compound & space group & case & method & remark & EA [eV] \\
\hline
monoclinic As1 In3 S3(010) surface & Cm & 4.0 Å thick film & DFT (PBEsol) & doubtful & 4.28 \\
TaO2 & P21/c & (010) surface, 7.2 Å film & hybrid DFT (HSE06) & - & 3.53 \\
CuAl2AsSe2 & I-4m2 & (100) surface, 3.9 Å film & DFT (PBEsol) & - & 4.04 \\
Ra1 Te1 & - & (110)-oriented film, thickness ~13 Å, Sr replacing the outermost Ra atoms & DFT (r2SCAN) & - & 2.74 \\